DFT results

| Crystal | Symmetry | Case | Theory | Remark | Surface energy per unit area [J m-2] |
|---|---|---|---|---|---|
| InAg$_{7}$Ba$_{8}$Te$_{8}$F$_{8}$(103) surface | I-4m2, tetragonal | - | r2SCAN+rVV10 | - | 0.55 |
| ZnCdMg$_{2}$Se$_{4}$(110) surface | I-42m, tetragonal | - | r2SCAN+rVV10 | - | 0.57 |
| LiTaTeO6 | R3 | (11-26) surface | r2SCAN | - | 1.36 |
| Ru$_{3}$Nb$_{2}$Mg(0001) surface | P-3m1, trigonal | - | r2SCAN | - | 2.45 |
| BaAlBO4 | C2 | (110) surface | r2SCAN | - | 0.56 |
| AlCuScLi(210) surface | F-43m, cubic | - | r2SCAN | - | 1.52 |
| Ba2Sn | Pnma | (100) surface | r2SCAN+rVV10 | - | 0.59 |
| Ta$_{8}$CuAg$_{3}$F$_{48}$(100) surface | P-1, triclinic | - | r2SCAN+D4 | - | 0.09 |
| Mg5Rh14B10 | Fmmm | (010) surface | r2SCAN | - | 1.69 |
| YCa$_{3}$Te$_{4}$(01-18) surface | R-3m, rhombohedral | - | r2SCAN+rVV10 | - | 0.49 |
| monoclinic RbTaO3 | C2/m | (001) surface | r2SCAN | may be polar | 1.04 |
| InCdIr(010) surface | Pmmm, orthorhombic | - | r2SCAN | - | 0.99 |
| Al$_{2}$ZnPt$_{5}$(111) surface | Cmmm, orthorhombic | - | RPBE | - | 1.51 |
| Sn$_{2}$Ni$_{2}$Sm(201) surface | P4/nmm, tetragonal | NM calculation | r2SCAN | - | 1.25 |
| Mn$_{2}$LaSi$_{2}$(104) surface | I4/mmm, tetragonal | - | r2SCAN | - | 1.31 |
| TiSb2 | I4/mcm | (101) surface | r2SCAN+rVV10 | - | 1.17 |
| Ni$_{7}$Fe(110) surface | Fm-3m, cubic | - | r2SCAN | - | 2.56 |
| Au$_{4}$Bi$_{2}$O$_{5}$(010) surface | Pnna, orthorhombic | - | r2SCAN | may be polar | 0.55 |
| Nb$_{3}$TiC$_{4}$(201) surface | Cmmm, orthorhombic | - | LDA | - | 1.92 |
| Au$_{3}$Pd$_{2}$Ba(11-20) surface | P6/mmm, hexagonal | - | r2SCAN | - | 1.05 |
| Ta$_{4}$GeB(102) surface | P4/mcc, tetragonal | - | r2SCAN | - | 2.74 |
| V$_{2}$MgRb$_{2}$O$_{7}$(101) surface | P-42$_{1}$m, tetragonal | - | r2SCAN+U | - | 0.47 |
| BiAg$_{3}$Te$_{4}$(01-12) surface | R3m, rhombohedral | - | r2SCAN+rVV10 | perhaps lowered by a distortion | 0.33 |
| InSr$_{2}$F$_{7}$(120) surface | P2$_{1}$/c, monoclinic | - | r2SCAN | perhaps lowered by a distortion | 0.60 |